first intermediate in the aqueous cleavage of the Ti-N bond of Ti(OOH)(OH)2-NHTi(OH)3 (a cluster model of titanium nitride in peroxide) by H2O2 (keeping its O-O bond), 3 further explicit waters, etchant at 1 mol/L, a path on which the metal first binds the new group; at this point: with the bond whole and a new group other than water on the metal by ωB97M-V/SMD//B3LYP-D4 => Wiberg bond index (WBI) for the Ti-N bond to the departing group 0.50, net atomic charge of the titanium centre from intrinsic atomic orbitals 1.45 e, charge of the departing N atom in the intrinsic atomic orbital basis -0.94 e
intermediate in the aqueous cleavage of the Ti-N bond of Ti(OH)3-NHTi(OH)3 (a cluster model of the oxidised surface of a nitride of Ti) by Cl⁻, 3 further explicit waters, etchant at 1 mol/L, a path on which the metal first binds the new group; at this point: with the bond whole and a new group other than water on the metal by ωB97M-V/SMD//B3LYP-D4 => Wiberg bond index (WBI) for the Ti-N bond to the departing group 0.50, net atomic charge of the titanium centre from intrinsic atomic orbitals 1.30 e, charge of the departing N atom in the intrinsic atomic orbital basis -0.96 e, Wiberg bond order of the new Ti–Cl bond 0.54